First-principles data

Calculations on the gas-phase dissociation TiCl2(NEtMe)⁺ (rearranged) → TiCl(NEtMe) + Cl⁺ with ωB97M-V//ωB97X-D3(BJ) (remark: not checked against measurements) yield a dissociation energy at 0 K of 10.28 eV. With r2SCAN meta-GGA, we obtain for MgO [Fm-3m] (in tension along [100], other stresses relaxed) a volume change (at 1% tensile strain) of 0.5 %, a volume change (at 2.5% tensile strain) of 1.4 %, a volume change (at 5% tensile strain) of 2.8 %, a volume change (at 7.5% tensile strain) of 4.3 % and a volume change (at 10% tensile strain) of 5.9 %. With r²SCAN molecular dynamics, we obtain for one impact of a neutral 25 eV He atom on bare W(100) (incident along the normal, on a line that passes 0.53 Å from W at the top and 1.73 Å from W 1.5 Å below the top, slab at 0 K, depths below the host's highest atom, negative above it) (remark: one trajectory, not a mean) a kinetic energy of the slab (at 0.4 fs) of 0.00 eV, a kinetic energy of the slab (at 2.2 fs) of 0.00 eV, a kinetic energy of the slab (at 4.1 fs) of 0.00 eV, a kinetic energy of the slab (at 6 fs) of 0.00 eV, a kinetic energy of the slab (at 8.5 fs) of 0.27 eV and a kinetic energy of the slab (at 11.1 fs) of 1.20 eV. Calculations on carbon incorporated on the oxygen sublattice (C_O) in baddeleyite-type hafnium dioxide (on the O site with 3 Hf neighbours at a mean 2.08 Å, net spin 0 μB at charge +4 and 1 μB at charge +3, in a metastable form at charge +3) with r2SCAN meta-GGA (remark: it has rearranged away from the named sites; this method missed its lab check) yield a transition level above valence band (+4/+3) of 2.08 eV and a transition level below conduction band (+4/+3) of 2.50 eV. Calculations on a Si dangling bond (Si_2O≡Si•) near the interface of the HfO2/SiO2 stack with Si(001) (model 2) (0.5 Å into the Si from interface 1, the upper (001) face of Si against SiO2, total charge +1, reaction: Si-H + H on an anion → bare Si + H2) with HSE06 hybrid DFT (remark: one path at one site in one model; this method missed its lab check) yield an energy of the transition state relative to the neutral dangling bond alone, H2 in the gas and a hole at the valence edge of Si of 0.40 eV and an energy of the final state relative to the neutral dangling bond alone, H2 in the gas and a hole at the valence edge of Si of -0.32 eV. Calculations on the reaction Ti(CH3CH(CH3)O)2(NH3)* → Ti(CH3CH(CH3)O)2(NH2)* + H* on N/Ti-terminated TiN(100) with r²SCAN+rVV10//rev-vdW-DF2 (remark: the same calculation in rev-vdW-DF2 missed its lab check; the barrier may be too low, as DFT didn't follow the whole path) yield an activation barrier from the adsorbed reactant of 0.42 eV. Calculations on the band of the symmetric Si-H stretch of SiH2 bonded to Cl and Si (one mode per cell) at the reacting site after the step SiH2Cl2(g) → SiH2Cl* + Cl* (at the two atoms of one dimer (bare Si and bare Si)) on otherwise H-passivated Si(001)-(2×1) surface (2.4 nm² cell) with rev-vdW-DF2 (remark: the product may have lower forms) yield a mean length of the stretching bonds of 1.496 Å. With detailed balance with unit sticking on RPBE//rev-vdW-DF2, we obtain for Mo(321) with adsorbed MoO2I (remark: the same calculation in rev-vdW-DF2 missed its lab check on binding energies; some starts fell apart, so it may be short-lived) a log10 of the desorption rate constant in s⁻¹ (200 °C) of -32.8, a log10 of the desorption rate constant in s⁻¹ (300 °C) of -23.8 and a log10 of the desorption rate constant in s⁻¹ (400 °C) of -17.5. Calculations on gaseous Ta(NtBu)(OH) (name: (tert-butylimido)(hydroxo)tantalum) with binary-encounter-Bethe (BEB) theory on Hartree-Fock orbitals with an ωB97M-V threshold (remark: not checked against measurements; Hartree-Fock's electronic state may differ from DFT's; spin-contaminated) yield a total electron-impact ionization cross section at 50 eV of 18.7 Å², a total electron-impact ionization cross section at 70 eV of 19.7 Å², a total electron-impact ionization cross section at 100 eV of 19.1 Å², a total electron-impact ionization cross section at 200 eV of 15.2 Å², a total electron-impact ionization cross section at 500 eV of 8.92 Å² and a total electron-impact ionization cross section at 1000 eV of 5.42 Å². Calculations on InAs (F-43m) with Sc on 6.25% of the In sites (1.1×10²¹ cm⁻³) (periodic array of neutral dopants, at the undoped r2SCAN+rVV10 lattice, no spin-orbit coupling) with HSE06 on r²SCAN geometries (remark: not checked against measurements) yield a number of free carriers per dopant in the host's bands of 0.00, a computed band gap of the undoped host of 0.377 eV and a computed gap between the doped cell's filled and empty bands (at the sampled k-points) of 0.735 eV. With HSE06 on r²SCAN geometries, we obtain for an O atom (bonded to 2 In and 2 Zn at 1.85 to 2.25 Å) in amorphous In-Ga-Zn oxide (In:Ga:Zn = 1:3:6) (defect-free, quenched sample 2) (remark: such values missed their lab check; a learned potential made the glass) a quadrupole coupling C_Q of ¹⁷O of 1.83 MHz. Calculations on gaseous VF5⁻ (doublet, anion of: vanadium pentafluoride) with ωB97X-D3(BJ) yield a Hirshfeld charge on the V atom of 0.49 e, a least positive Hirshfeld charge on one F atom of -0.35 e, a most positive Hirshfeld charge on one F atom of -0.25 e, a Hirshfeld spin population on the V atom of 0.91, a lowest Hirshfeld spin population on one F atom of -0.02 and a highest Hirshfeld spin population on one F atom of 0.03. With ωB97M-V//ωB97X-D3(BJ), we obtain for gaseous Fe(CO)2 (name: dicarbonyliron) (remark: not checked against measurements; the double hybrid and the other functionals disagree; spin-contaminated) a vertical electron affinity of 0.74 eV. With ωB97M-V/SMD//B3LYP-D4 with no outer waters, we obtain for the aqueous conversion of [Sn(HPO4)(OH)4(H2O)]²⁻ (octahedral, singlet, ligand bound by 1 phosphoryl O, protonated at phosphoryl O) to [Sn(H2PO4)(OH)5]²⁻ (octahedral, singlet, ligand bound by 1 phosphoryl O, protonated at phosphoryl O ×2) (balanced by liquid water; ligand, in any protonation state: phosphate) (remark: not checked against measurements) a standard Gibbs energy change at 25 °C of 0.6 kJ/mol. Calculations on Sn on Al's site at the coherent twin boundary on (111) in Al [Fm-3m] (relative to its site in the bulk) with PBEsol on rescaled r²SCAN geometries (VASP) (remark: not checked against measurements) yield a site energy (0.0 Å from the fault's middle, in hexagonal stacking) of -0.079 eV and a site energy (2.3 Å from the fault's middle, in cubic stacking) of -0.012 eV. Calculations on a gain peak (mostly the antisymmetric C-H stretch of CH3 bonded to N) in the infrared difference spectrum (after less before, reacting groups only, field normal to the surface, 20 cm-1 line width) of the step O-Hf(C5H5)(NMe2)2* → O-HfH(C5H5)(NMe2)* + MeN=CH2 (earlier: HfCp(NMe2)3 binds at O-H and loses NMe2 as HNMe2) on α-cristobalite SiO2(101) with 4.9 single silanols per nm² (1.6 nm² cell) with r²SCAN+rVV10 (remark: not checked against measurements; the product may have lower forms) yield an infrared intensity gained (per cell, as that of one line of the same height) of 5.0 km/mol. With rev-vdW-DF2, we obtain for the As_Ir substitutional defect in the outermost plane of the stepped Ir(211) facet a height of As above the clean surface's top atoms of 0.06 Å, a displacement of As from the lattice site of 0.09 Å, a distance from As to the nearest Ir of 2.67 Å, a Bader charge of As of 0.19 e and a largest displacement of a host atom of 0.09 Å. Calculations on K3Au5Tl [Imma] (r2SCAN structure, axes a < c < b) with DFT (PBEsol) yield a product ρλ of resistivity and mean free path (constant mean free path, along a) of 29.8 ×10⁻¹⁶ Ω m², a product ρλ of resistivity and mean free path (constant mean free path, along b) of 51.5 ×10⁻¹⁶ Ω m², a product ρλ of resistivity and mean free path (constant mean free path, along c) of 46.3 ×10⁻¹⁶ Ω m² and a product ρλ of resistivity and mean free path (constant mean free path, from the conductivity's mean over directions) of 40.2 ×10⁻¹⁶ Ω m². Calculations on chlorine on a lattice site (Cl_C) in cubic diamond (carbon) (charge +2, spin 1/2, about C3v symmetry, nucleus: C with 4 C at 1.52 to 1.54 Å, 3.67 Å from the atom with the most spin, mean of 3 alike) with HSE06 hybrid DFT yield a principal ¹³C hyperfine value (smallest in size) of 9.50 MHz, a principal ¹³C hyperfine value (middle in size) of 9.69 MHz, a principal ¹³C hyperfine value (largest in size) of 13.6 MHz and a core-polarization part of the isotropic ¹³C hyperfine coupling of -0.95 MHz. With r²SCAN+rVV10, we obtain for Ba-doped polar orthorhombic ZrO2 (Pca2₁) with Ba on 6.25% of cation sites and charge-compensating vacancies on 3.12% of O sites ((001) film at +2% biaxial strain, one quasi-random Zr30Ba2O62 cell) a density of 5.842 g/cm³ and an effective polar phonon frequency of 265 cm-1. With PBEsol on r²SCAN geometries, we obtain for the γ-line for a rigid shift of 1/2[1-10] on the (110) plane of tantalum monocarbide [Fm-3m] (under 2% tensile biaxial strain in the plane) (remark: not checked against measurements) a unstable stacking fault energy (relaxed only along the normal) of 1687 mJ/m². Calculations on a freestanding (10-10) thin film (t = 0.7 nm) of ruthenium metal [P6_3/mmc] (6 atomic layers, both faces Ru-terminated and cut 0.78 Å above the next layer, with 8.7 N atoms/nm² adsorbed in an ordered layer on the top face, 300 K, current along [1-210]) with RPBE on rescaled r²SCAN geometries (remark: not checked against measurements; functionals differ widely on its moments) yield a ballistic conductance per width of 11.1 G₀/nm, a ballistic conductance per cross-sectional area of 1.21 ×10¹⁵ S/m², a ratio to the bulk's ballistic conductance per area of 0.840, a ratio to the bulk's conductivity (at the same constant relaxation time) of 0.578, a share of the ballistic conductance in the majority spin channel of 51 % and a ratio to the clean film's ballistic conductance (along the same crystal direction) of 0.692. Calculations on the aqueous conversion of [Ce(NH3)(OH)(H2O)7]³⁺ (capped square antiprismatic, singlet) to [Ce(NH3)(OH)(H2O)6]³⁺ (square antiprismatic, singlet) (balanced by liquid water) with r²SCAN-D4/SMD//B3LYP-D4 with no outer waters (remark: not checked against measurements) yield a standard Gibbs energy change at 25 °C of -7.7 kJ/mol. Calculations on a neutral C atom on Ge's site in Cl/Ge(001)-(2×1) (1.28 nm² cell) with rev-vdW-DF2//r²SCAN+rVV10 (remark: r2SCAN+rVV10 missed its lab check) yield a segregation energy from the ninth atomic layer to the sixth atomic layer (negative if favourable) of -0.04 eV. With HSE06 (relaxed in HSE06), we obtain for an H-occupied O vacancy in amorphous In-Zn oxide with In:Zn = 1:3 (mean over sites) (remark: a learned potential made the glass; not checked against measurements; in r2SCAN it would probably ionise first at some sites) a lowest single-hop barrier (charge +1, from H on metal to a hydroxyl) of 1.23 eV. Calculations on a Ga atom (bonded to 4 O at 1.82 to 1.86 Å) in non-crystalline Ga2O3 (defect-free, quenched sample 4) with HSE06 on r²SCAN geometries (remark: such values missed their lab check; a learned potential made the glass) yield a quadrupole coupling C_Q of ⁷¹Ga of -6.9 MHz. With HSE06 ΔSCF on r²SCAN+rVV10 geometries, we obtain for a Si atom (in H8NSi3; bonded to 3 H and N; one of 2 alike) of reacted trisilylamine (split into H8NSi3 (on Al and O) and H (on Al)) on clean (0001) face of Al2O3 in the alpha phase (coverage 0.73 per nm²) (remark: its lab check passed, but had no case like this; other products may be lower) a core-level Si 2p3/2 binding energy (from the vacuum level of the adsorbate-free surface, calibrated to one measured line) of 105.69 eV. Calculations on an H atom (of a hydroxyl; nearest O at 0.979 and 2.30 Å; its O has Zn at 2.00 Å (which has 4 O), In at 2.28 Å (5 O), In at 2.42 Å (3 O)) at interstitial H (charge -1; as a hydroxyl; nearest metals Zn at 2.5 Å, Zn at 2.6 Å, In at 2.7 Å, In at 2.8 Å and Zn at 2.9 Å) in amorphous In-Ga-Zn-O (In:Ga:Zn = 1:1:4) with LAK on r²SCAN geometries (remark: such values missed their lab check, which had only other elements; a learned potential made the glass; it may ionize in a larger cell; metals trap two of the electrons, and in HSE06 such forms are almost never as stable as charge +1) yield a quadrupole coupling C_Q of ²H of 0.262 MHz and a field-gradient asymmetry η of 0.00. Calculations on the gas-phase dissociative ionization e⁻ + Zn(iPr)2 → Zn(iPr) + iPr⁺ + 2 e⁻ with PBE0-D3(BJ)//ωB97X-D3(BJ) (remark: not checked against measurements) yield a thermochemical threshold energy at 0 K of 9.73 eV. With optB88-vdW//rev-vdW-DF2, we obtain for AlFI2 adsorbed on the Al-terminated Al3Ti(110) surface (remark: the same calculation in rev-vdW-DF2 missed its lab check on binding energies) a harmonic free energy of adsorption at 10 Pa (200 °C) of -1.00 eV, a harmonic free energy of adsorption at 10 Pa (300 °C) of -0.73 eV and a harmonic free energy of adsorption at 10 Pa (400 °C) of -0.46 eV. With r²SCAN+rVV10, we obtain for wurtzite GaN co-doped with Be on 4.17% of cation sites and O on 4.17% of anion sites (stress-free, one quasi-random Ga46Be2N46O2 cell, uniform polarization reversal through the layered hexagonal structure) (remark: not checked against measurements) a switching barrier of 465.4 meV per formula unit, an energy of the reversed state relative to the start, with the dopants left in place of 0.9 meV per formula unit and a spontaneous polarization (half the charge switched along c) of 133.4 μC/cm². Calculations on a surface O atom (bonded to 3 In, and to Hf of the adsorbate; 0.3 Å below the adsorbate-free surface's top heavy atom) beside the adsorbed product of the step O-H* + Hf(NMe2)4 → O-Hf(NMe2)3* + HNMe2 on hydroxylated bixbyite In2O3(111) surface with 3.4 bridging OH groups per nm² (coverage 0.56 per nm²) with HSE06 ΔSCF on r²SCAN+rVV10 geometries (remark: its lab check passed, but had no case like this; the product may have lower forms) yield a core-level O 1s binding energy (from the vacuum level of the adsorbate-free surface, calibrated to one measured line) of 534.11 eV and a core-level O 1s binding-energy shift (relative to the substrate's own line) of 0.28 eV.